At the r2SCAN level, Ca2PPd6Si (space group #59) shows a field gradient Vzz (P) of 1.98 ×10²¹ V/m² and a field gradient's asymmetry (P) of 0.23.